DFT results

Q: What does EAM (force field) give for ordered Zr0.5Ti0.5TaMo3 in Amm2 (-1.5% biaxial strain in the (001) plane)?
A: The strain energy E_s is 9.125 meV/atom and the mean in-plane stress (negative in compression) is -6.029 GPa.

Q: What does r2SCAN give for CdCaCs2Br6 in Fm-3m (remark: without LO-TO splitting)?
A: The highest Γ-point phonon frequency is 204 1/cm.